{"compound": "Al2 Pd2 Pt3", "space_group": "#12", "method": "r²SCAN", "Re(ε) at 633 nm": -5.2, "dielectric loss factor ε″ at 633 nm wavelength": 21}
{"compound": "Co1 Sn2", "space_group": "#225", "method": "r²SCAN", "perceptual lightness L*": 80, "a*": -7, "CIE 1976 b* coordinate": 14, "chroma C*": 16}